crystal & symmetry & functional & result \\
\hline
LiSb3O4I2 & Amm2 & r2SCAN shifted to the HSE06 gap & index of refraction for a-polarized light (589 nm) 2.85; refractive index nb at 589 nm 2.87; n (E ∥ c, λ = 589 nm) 2.66 \\
NaDy(SO4)2·H2O & P3121 & r2SCAN shifted to the HSE06 gap & refractive index for 589 nm light polarised normal to the c axis 1.61; n (E ∥ c, λ = 589 nm) 1.65 \\
monoclinic RbK3Sb2O5 & No. 8 & r2SCAN shifted to the HSE06 gap & refractive index at 589 nm in a direction 16° from the a axis 1.76; RI at 589 nm (24° from the c axis) 1.84; refractive index nb at 589 nm 1.85 \\
monoclinic Pd2HfF8 & No. 12 & r2SCAN shifted to the HSE06 gap & refractive index nb at 589 nm 1.65; n(589 nm) nearly ⊥ bc 1.66; RI at 589 nm (4° from the c axis) 1.92 \\
rhombohedral Ba2MgTe3O12 & No. 166 & r2SCAN shifted to the HSE06 gap & refractive index for 589 nm light polarised normal to the c axis 1.86; n (E ∥ c, λ = 589 nm) 1.92 \\
monoclinic YbYGe2O7 & No. 5 & r2SCAN shifted to the HSE06 gap & RI at 589 nm (4° from the c axis) 1.66; refractive index nb at 589 nm 1.69; n(589 nm) nearly ⊥ bc 1.69 \\
trigonal Np2H2I3Cl & No. 156 & r2SCAN+rVV10 shifted to the HSE06 gap & refractive index for 589 nm light polarised normal to the c axis 2.38; n (E ∥ c, λ = 589 nm) 2.28 \\
monoclinic phosphorus trioxide & No. 4 & r2SCAN+rVV10 shifted to the HSE06 gap & RI at 589 nm (26° from the c axis) 1.82; refractive index nb at 589 nm 1.92; refractive index at 589 nm in a direction 13° from the a axis 2.01 \\
orthorhombic ruthenium sesquisilicide & - & r2SCAN shifted to the HSE06 gap & index of refraction for a-polarized light (589 nm) 5.50; refractive index nb at 589 nm 5.57; n (E ∥ c, λ = 589 nm) 5.32 \\
triclinic AgMnBr5 & No. 1 & r2SCAN+U+rVV10 shifted to the HSE06 gap & 589 nm refractive index along an indicatrix axis inclined at 33° to b 1.45; RI at 589 nm (15° from the c axis) 1.63; refractive index at 589 nm in a direction 46° from the a axis 2.42 \\
trigonal RbMgInCl6 & No. 149 & r2SCAN+rVV10 shifted to the HSE06 gap & refractive index for 589 nm light polarised normal to the c axis 1.68; n (E ∥ c, λ = 589 nm) 1.67 \\
orthorhombic C2H8CdCl2N4S2 & No. 31 & r2SCAN+rVV10 shifted to the HSE06 gap & index of refraction for a-polarized light (589 nm) 1.99; refractive index nb at 589 nm 1.94; n (E ∥ c, λ = 589 nm) 1.72 \\
KScGeS4 & P21/m & r2SCAN+rVV10 shifted to the HSE06 gap & refractive index approximately perpendicular to (001) at a wavelength of 589 nm 2.31; refractive index nb at 589 nm 2.37; refractive index at 589 nm in a direction 9° from the a axis 2.49 \\
Sr3AcRhO6 & R-3c & r2SCAN shifted to the HSE06 gap & refractive index for 589 nm light polarised normal to the c axis 2.09; n (E ∥ c, λ = 589 nm) 2.16 \\
CaTbCuSe3 & Cmcm & r2SCAN shifted to the HSE06 gap & index of refraction for a-polarized light (589 nm) 2.91; refractive index nb at 589 nm 2.83; n (E ∥ c, λ = 589 nm) 2.87 \\
LiSeF5 & Cc & r2SCAN shifted to the HSE06 gap & RI at 589 nm (43° from the c axis) 1.45; refractive index nb at 589 nm 1.56; refractive index at 589 nm in a direction 21° from the a axis 1.57 \\
monoclinic ZnSnO2 & No. 12 & r2SCAN shifted to the HSE06 gap & refractive index at 589 nm in a direction 5° from the a axis 2.48; 589 nm refractive index along an indicatrix axis inclined at 3° to b 2.65; refractive index approximately perpendicular to (001) at a wavelength of 589 nm 2.65 \\
perovskite gadolinium orthogallate & - & r2SCAN shifted to the HSE06 gap & index of refraction for a-polarized light (589 nm) 2.07; refractive index nb at 589 nm 2.05; n (E ∥ c, λ = 589 nm) 2.08 \\
KHg2(SO3)Cl3 & Cmc21 & r2SCAN+rVV10 shifted to the HSE06 gap & index of refraction for a-polarized light (589 nm) 1.83; refractive index nb at 589 nm 2.08; n (E ∥ c, λ = 589 nm) 1.92 \\
orthorhombic BaSm2S4 & No. 62 & r2SCAN+rVV10 shifted to the HSE06 gap & index of refraction for a-polarized light (589 nm) 2.46; refractive index nb at 589 nm 2.52; n (E ∥ c, λ = 589 nm) 2.51 \\
monoclinic CuMgInTe3 & No. 8 & r2SCAN+rVV10 shifted to the HSE06 gap & refractive index nb at 589 nm 2.94; refractive index at 589 nm in a direction 5° from the a axis 3.35; refractive index approximately perpendicular to (001) at a wavelength of 589 nm 3.42 \\
monoclinic Sr3Pa2MgP6 & No. 12 & r2SCAN+rVV10 shifted to the HSE06 gap & refractive index approximately perpendicular to (001) at a wavelength of 589 nm 3.77; refractive index nb at 589 nm 4.25; refractive index at 589 nm in a direction 6° from the a axis 4.25 \\
orthorhombic La2YAgS5 & No. 36 & r2SCAN shifted to the HSE06 gap & index of refraction for a-polarized light (589 nm) 2.91; refractive index nb at 589 nm 2.95; n (E ∥ c, λ = 589 nm) 2.90 \\
monoclinic CuSi2P3 & No. 9 & r2SCAN shifted to the HSE06 gap & n(589 nm) nearly ⊥ bc 3.99; refractive index nb at 589 nm 4.17; RI at 589 nm (3° from the c axis) 4.50 \\